r²SCAN+D3(BJ)-ATM gives SrAs$_2$Se$_2$S$_2$ in No. 1 (remark: doubtful: it includes the strain energy of another functional's geometry) an E$_f$ of -0.79 eV atom⁻¹.